crystal & space group & system & method & remark & total spin moment per cell [μB] & maximum local spin moment [μB] \\
\hline
Ca3SnF2 & Cmcm & Na substituting for Ca (4-fold site), 1 in 12 & DFT-r2SCAN & - & 1 & 0.173 \\
delafossite CuInO2 & R-3m & Nb substituting for In, 25% Nb & r2SCAN+rVV10 & doubtful: the moment doesn't fit the electron count, so bands are partly filled on this k-mesh & 1.703 & 1.191 \\
anatase-type SnO2 & I41/amd & neutral Sn vacancy, 30-atom cell & DFT-r2SCAN & - & 4 & 0.686 \\
GaAl$_4$P$_2$As$_3$ & I$\bar{4}$m2 & neutral As-site vacancy (site 2 of 2), 50-atom host supercell & DFT-PBEsol & - & 0.999 & 0.063 \\
K$_2$Mg$_2$Si$_2$O$_7$ & P$\bar{3}$1m & neutral Si-site vacancy, 39-atom host supercell & DFT-PBEsol & - & 4 & 0.837 \\
silica & P1 & substitutional Cd on the Si site (site 2 of 4), substituted fraction x = 1/8 & WC & - & 2 & 0.401 \\
BGO (bismuth germanate) & - & substitutional In on the Ge site, substituted fraction x = 1/6 & DFT (LDA) & - & 0.982 & 0.053 \\
Fr$_2$CuF$_5$ & P4/mmm & substitutional O on the F site (5-fold site), with 20% oxygen & DFT-HSE06 & doubtful: the k-mesh, or the interpolation on it, may be too coarse & 1.8 & 0.761 \\
MgInAlO4 & Cm & Si substituting for Al (4-fold site), 1 in 4 & DFT-r2SCAN & doubtful & 0.125 & 0.015 \\
NaPS3 & P21/m & As substituting for S (site 3 of 5), 1 in 24 & DFT-PBEsol & - & 1 & 0.302 \\
Ba$_3$In$_2$O$_5$Cl$_2$ & I4/mmm & neutral Cl-site vacancy, 24-atom host supercell & PBEsol0 & doubtful & 0.500 & 0.035 \\
CdZn$_2$Se$_3$ & I$\bar{4}$m2 & substitutional Ag on the Cd site, substituted fraction x = 1/5 & TM & doubtful: the moment doesn't fit the electron count, so bands are partly filled on this k-mesh & 0.833 & 0.107 \\
PbSe$_3$ & Pnma & substitutional Sb on the Se site (2-fold site), substituted fraction x = 1/24 & DFT-PBEsol & - & 0.920 & 0.159 \\
ordered chalcopyrite zinc tin phosphide & - & substitutional W on the Sn site, substituted fraction x = 1/8 & DFT-r2SCAN & - & 2 & 1.045 \\
Rb$_4$Au$_2$O & C2/m & neutral Rb-site vacancy (16-fold site), 35-atom host supercell & r2SCAN50 & - & 1 & 0.104 \\
MgNiO$_3$ & R$\bar{3}$ & neutral Ni-site vacancy, 40-atom host supercell & DFT-HSE06 & - & 4 & 0.728 \\
Hg$_2$Zn$_5$S$_6$Te & R3m & neutral Hg-site vacancy (site 1 of 2), 42-atom host supercell & r2SCAN+D3(BJ) & doubtful & 0.493 & 0.070 \\
calcium tungstate & C2/c & substitutional Zr on the Ca site, substituted fraction x = 1/4 & DFT-PBEsol & doubtful: it relaxed to a cell whose proportions differ from the given one's by over 8% & 1.109 & 0.404 \\
cubic perovskite barium stannate & - & substitutional B on the Sn site, substituted fraction x = 1/8 & DFT-PBEsol & - & 1 & 0.194 \\
Mg$_3$CdSn$_2$O$_8$ & C2/m & substitutional Al on the Sn site, substituted fraction x = 1/4 & DFT-r2SCAN & - & 1 & 0.220 \\
Cu3InO6 & C2/m & Hg substituting for Cu (4-fold site), 1 in 9 & DFT-PBEsol & doubtful: two programs disagree under PBEsol & 0.977 & 0.384 \\
orthorhombic barium orthosilicate & - & substitutional Bi on the Si site, substituted fraction x = 1/4 & vdW-DF-cx & - & 1 & 0.291 \\
Bi$_4$Ta$_2$O$_{11}$ & P$\bar{1}$ & substitutional Zr on the Ta site (site 1 of 2), substituted fraction x = 1/4 & DFT-r2SCAN & - & 1 & 0.181 \\
In$_2$Ga$_4$Te$_3$S$_3$ & - & substitutional Sb on the Te site (next to 1 Ga and 2 In) in a sheet, with 16.7% antimony & HSEsol & doubtful & 0.000 & 0.000 \\